First-principles data

compound	space group	system	theory	result
Zr6Sb2N	Amm2	-	r2SCAN meta-GGA	largest local moment 0.29 μB; spontaneous magnetization 0.05 T; absolute DOS spin polarization at E_F 9 %; energy of the lowest non-ferromagnetic order relative to the ferromagnetic state 39 meV per magnetic atom
CaY2Se4	P2/m	(10-1) surface plane	r2SCAN meta-GGA	specific surface energy 0.51 J/m2